Computed values

compound & symmetry & observed & functional & remark & formation energy per atom [eV/atom] \\
\hline
AlGa3N2Sb2 & Cm & - & r2SCAN+rVV10 & doubtful: it includes the strain energy of another functional's geometry & -0.12 \\
AlBN2 & P3m1 & - & LDA & doubtful: it includes the strain energy of another functional's geometry & -0.95 \\
Zr4Co2In5 & P2/m & - & PBE & - & -0.36 \\
TiW3C2 & P63/mmc & - & PBEsol & - & 0.10 \\
Au2BrCl & I41md & - & optB88-vdW & doubtful: it includes the strain energy of another functional's geometry & -0.29 \\
CsKMoF6 & F-43m & - & LDA & - & -2.84 \\
Nb2CSi & R-3m & - & SevenNet-0 (machine-learned potential) & - & -0.57 \\
MnS2 & Pa-3 & MnS2 (hauserite, Pa-3): formation enthalpy -223.8 kJ/mol, or -0.7732 eV/atom (298.15 K) & PBEsol & - & -0.60 \\